First-principles data

Crystal, Case, Functional, Remark, Initial-state contribution to the Ga 1s binding energy shift from the average over Ga atoms in the defect-free film [eV], "ΔEB(Ga 1s, initial state) with respect to the same site in the defect-free cell [eV]"
amorphous InGaZnO₄ quenched at 270 K/ps, "Ga atom (bonded to 5 O; 3.72 Å from the defect) at interstitial H (charge -1; as H on metal; nearest metals Zn at 1.7 Å, In at 1.9 Å, Zn at 2.6 Å, Ga at 2.8 Å and Ga at 3.0 Å)", r²SCAN, "not checked against measurements; a learned potential made the glass; usually not the lowest form at this charge; without the cell's charged background, about 0.2 eV higher per unit of positive charge; with the core hole its sign may differ", -0.05, 0.01